Calculated properties

With rev-vdW-DF2, we obtain for H2_ad on the NiAl(110) facet terminated by both Al and Ni and already bearing O adatoms at an areal density of 8.5 nm⁻² (0.94 nm² cell) a net adsorbate charge (Bader partitioning of the electron density) of 0.00 e, a work-function difference between the surface with and without the adsorbate of -0.04 eV and a harmonic ν_max of the adsorbate of 4260 cm^-1. With rev-vdW-DF2, we obtain for SiH2CH3 surface species on an MoSi2(112) slab (tetragonal, Si-terminated) a net adsorbate charge (Bader partitioning of the electron density) of 0.11 e, a Δφ on adsorption at 1.24 nm² per adsorbate of -0.10 eV and a harmonic ν_max of the adsorbate of 3020 cm^-1. Calculations on CH2C(O)CHC(CH2)O* on Ru(10-15) with rev-vdW-DF2 yield a net adsorbate charge (Bader partitioning of the electron density) of -1.17 e, a Δφ on adsorption at 1.35 nm² per adsorbate of -0.12 eV and a harmonic ν_max of the adsorbate of 3084 cm^-1. Calculations on Si(nPr)(OMe)3 adsorbed on β-Si3N4(0001) with 6.0 NH2 and 6.0 NH per nm² (coverage 0.67 per nm², intact) with r²SCAN+rVV10 yield a Bader net charge on the adsorbed molecule or its fragments of -0.01 e and a vacuum energy level shift on adsorption of -0.30 eV. With rev-vdW-DF2, we obtain for atomic hydrogen adsorbed on Si-terminated Mo5Si3(110) a net adsorbate charge (Bader partitioning of the electron density) of -0.38 e, a Δφ on adsorption at 1.01 nm² per adsorbate of -0.01 eV and a harmonic ν_max of the adsorbate of 1323 cm^-1. With r²SCAN+rVV10, we obtain for GaMe3 adsorbed on a free monolayer of MoS2 (coverage 0.72 per nm², intact) a Bader net charge on the adsorbed molecule or its fragments of -0.02 e and a vacuum energy level shift on adsorption of 0.09 eV. With r²SCAN+rVV10, we obtain for SO2 on a distorted clean cubic TaN(100) surface (coverage 0.65 per nm², intact) (remark: distant slab atoms move, so it may depend on the cell's size; the thin slab distorts; the surface is metastable, as it has a lower form) a Bader net charge on the adsorbed molecule or its fragments of -1.26 e and a ΔΦ_ads of 0.44 eV. With rev-vdW-DF2, we obtain for atomic O adsorbed on Mo(110) precovered with 2.3 (Cp) per nm² (1.75 nm² cell) a net adsorbate charge (Bader partitioning of the electron density) of -1.09 e, a work-function difference between the surface with and without the adsorbate of 0.11 eV and a harmonic ν_max of the adsorbate of 486 cm^-1. Calculations on H adsorption on bare α-MoO3(010) (coverage 0.77 per nm²) with r²SCAN+rVV10 yield a Bader net charge on the adsorbed molecule or its fragments of 0.60 e, a vacuum energy level shift on adsorption of -0.02 eV and a magnitude of the net Hirshfeld spin moment on the adsorbate of 0.00 μB. With rev-vdW-DF2, we obtain for BC* on Ir(211) a net adsorbate charge (Bader partitioning of the electron density) of -0.14 e, a Δφ on adsorption at 1.09 nm² per adsorbate of 0.06 eV and a harmonic ν_max of the adsorbate of 1081 cm^-1. Calculations on Ti(N(CH3)2) adsorbed on Si/Ti-terminated C54-TiSi2(131) (axes a < b < c) with rev-vdW-DF2 yield a net adsorbate charge (Bader partitioning of the electron density) of 0.58 e, a Δφ on adsorption at 1.11 nm² per adsorbate of -0.77 eV and a harmonic ν_max of the adsorbate of 2978 cm^-1. Calculations on N2O adsorbed on hydroxylated bixbyite In2O3(111), with 3.4 bridging OH per nm² (coverage 0.56 per nm², intact) with r²SCAN+rVV10 yield a Bader net charge on the adsorbed molecule or its fragments of -0.02 e and a vacuum energy level shift on adsorption of 0.00 eV. Calculations on CHCHCH on Si-terminated TaSi2(10-12) with rev-vdW-DF2 yield a net adsorbate charge (Bader partitioning of the electron density) of -1.81 e, a Δφ on adsorption at 1.53 nm² per adsorbate of -0.27 eV and a harmonic ν_max of the adsorbate of 3022 cm^-1. Calculations on Mo(C6H6)(NH3) adsorbed on Mo/N-terminated β-Mo2N(001) with rev-vdW-DF2 (remark: close to its periodic image, so may depend on the cell's size; some starts fell apart, so it may be short-lived) yield a net adsorbate charge (Bader partitioning of the electron density) of -0.64 e, a Δφ on adsorption at 1.08 nm² per adsorbate of -1.14 eV and a harmonic ν_max of the adsorbate of 3426 cm^-1. With r²SCAN+rVV10, we obtain for HfCl4 adsorbed on an α-cristobalite SiO2(101) slab carrying 4.9 OCH3 per nm² (coverage 0.61 per nm², intact) (remark: distant slab atoms move, so it may depend on the cell's size) a Bader net charge on the adsorbed molecule or its fragments of -0.06 e and a vacuum energy level shift on adsorption of 0.78 eV. With rev-vdW-DF2, we obtain for SiHC(CH3)(NCH3)2* on Co(0001) (remark: some starts fell apart, so it may be short-lived) a net adsorbate charge (Bader partitioning of the electron density) of -0.63 e, a Δφ on adsorption at 0.85 nm² per adsorbate of -1.38 eV and a harmonic ν_max of the adsorbate of 3012 cm^-1.